DFT results

compound; space group; system; method; remark; work function φ [eV]
Ti₃ZnN; P6₃/mmc; (10-10) face, 4.9 Å thick layer; r2SCAN meta-GGA; -; 4.30
Au2GaTe3; Cc; (010) surface, 6.6 Å film; WC; -; 5.10
Hf₂ZrO; Pnna; (110) face, 9.4 Å thick layer; HSE06 hybrid DFT; -; 3.32
Mg₄ZnGa; -; (110) surface slab, ~12 Å thick, outermost Ga replaced by In; DFT (PBEsol); -; 3.88
HfZr₃CN₃; P4mm; (110) face, 6.9 Å thick layer; HSE06 hybrid DFT; -; 2.29
MgScPd4Ga2; R-3m; (10-10) surface, 6.4 Å film; optPBE-vdW; -; 4.03
SrAg₄Ge₂; Cmmm; (100) face, 4.4 Å thick layer; HISS; -; 3.47
TaNbCo; Fmmm; (110) face, 8.5 Å thick layer; HSE06 hybrid DFT; -; 4.14
VRuGa; I4mm; (110) surface, 10.6 Å film; r2SCAN meta-GGA; -; 4.76
Pd₆Au₅Ag; P2/m; (001) face, 6.9 Å thick layer; r2SCAN meta-GGA; -; 5.33
Ag3O4; -; (010) film, about 9 Å thick, with S for the outermost O; DFT-LDA; doubtful; 5.94
Hf₃ZrBi₂P₂; P3m1; (11-20) face, 9.5 Å thick layer; r2SCAN meta-GGA; -; 4.13